diffusion Monte Carlo on cohesion (with LDA's fixed nodes) run on BaS2 (space group C2/c) finished: cohesive energy by diffusion Monte Carlo = 4.30 eV per atom
r2SCAN run on rhombohedral LaFeO₃ (space group R3̄c, #167), (101̄4) surface plane finished: surface energy = 1.08 J/m2
r2SCAN+U run on Magnéli phase V₅O₉ finished: density = 4.67 g/cm³, energy above competing phases = 1 meV/atom, states at Fermi level = 0.12 per eV per atom
r2SCAN run on KNaSO4 (space group P3m1), (11-20) surface finished: surface energy = 0.38 J/m2